RbN₄Br (space group P4/mmm, No. 123); r²SCAN+rVV10; V/N 25.7 Å³ per atom
tetragonal MnCuAs; r2SCAN; V/N 15.1 Å³ per atom
NaY₄Se₅ (space group R3̄m, No. 166); r²SCAN+rVV10; V/N 24.1 Å³ per atom
AgAu₃O₆ (space group Pc, No. 7); r²SCAN+rVV10; V/N 12.8 Å³ per atom